Calculated properties

Q: What does DFT-r2SCAN give for La4RhZn [F-43m] (remark: metallic, and in good metals electrons carry most of the heat)?
A: The K/G is 2.92, the longitudinal acoustic velocity is 3.15 km s⁻¹, the transverse sound velocity is 1.53 km s⁻¹, the v_m is 1.71 km s⁻¹, the T_D is 166 K and the minimum lattice thermal conductivity κ_min is 0.36 W/m·K.